First-principles data

r²SCAN+rVV10 run on 6-atom Mn cluster on the β-Si3N4(10-10) surface terminated by 4.5 NH2 and 4.5 NH per nm², most stable isomer not lying flat on the surface (remark: its magnetic state differs between methods) finished: shortest Mn-Mn distance within the cluster = 2.55 Å, shortest distance to a surface N atom = 2.18 Å, net Bader charge on the cluster = 0.18 e, net Hirshfeld spin moment on the cluster = 17.4 μB, adhesion energy against the free cluster frozen in this shape (positive if bound) = 3.27 eV
PBEsol run on a 3-atom Mn cluster on bare tetragonal W2N(001), of the β-Mo2N type, lowest form found, including any reaction with the surface (remark: it reacts with the surface, and a lower structure may well be missing; the surface is metastable, as it has a lower form) finished: shortest Mn-Mn distance within the cluster = 2.56 Å, shortest distance to a surface N atom = 1.81 Å, net Bader charge on the cluster = 0.48 e, net Hirshfeld spin moment on the cluster = 0.9 μB, adhesion energy against the free cluster frozen in this shape (positive if bound) = 11.55 eV
PBEsol run on Mn_6 on clean Ta-terminated θ-TaN(0001), lowest in energy among the flat-lying isomers finished: shortest Mn-Mn distance within the cluster = 2.30 Å, shortest distance to a surface Ta atom = 2.41 Å, net Bader charge on the cluster = -0.81 e, net Hirshfeld spin moment on the cluster = 9.4 μB, adhesion energy against the free cluster frozen in this shape (positive if bound) = 15.97 eV